rhombohedral FePd (iron palladium) (space group R-3m, No. 166)
functional: MEAM (force field)
wavenumber of the lowest-lying optical phonon at the Brillouin zone centre (negative if imaginary): 90.82 1/cm

orthorhombic TaNbN2 (space group Pmm2, No. 25)
functional: PET-OMat-S (machine-learned potential)
wavenumber of the lowest-lying optical phonon at the Brillouin zone centre (negative if imaginary): 119.2 1/cm

orthorhombic FeNiGe2 (space group Pmn2_1, No. 31)
functional: PBEsol
wavenumber of the lowest-lying optical phonon at the Brillouin zone centre (negative if imaginary): 106.3 1/cm

rhombohedral Li4PCl (space group R-3m, No. 166)
functional: PBEsol
remark: doubtful
wavenumber of the lowest-lying optical phonon at the Brillouin zone centre (negative if imaginary): 53.42 1/cm

orthorhombic MnFe2 (space group Fmmm, No. 69)
functional: MEAM (force field)
wavenumber of the lowest-lying optical phonon at the Brillouin zone centre (negative if imaginary): 102.2 1/cm

K2Na3Cl5 (space group I4/mmm)
functional: r2SCAN
wavenumber of the lowest-lying optical phonon at the Brillouin zone centre (negative if imaginary): 40.33 1/cm

monoclinic TaNbC2 (space group C2/m, No. 12)
functional: PBEsol
wavenumber of the lowest-lying optical phonon at the Brillouin zone centre (negative if imaginary): 99.89 1/cm

cubic CoCu2 (space group Fm-3m, No. 225)
functional: MACE-MPA-0 (machine-learned potential)
wavenumber of the lowest-lying optical phonon at the Brillouin zone centre (negative if imaginary): 152.2 1/cm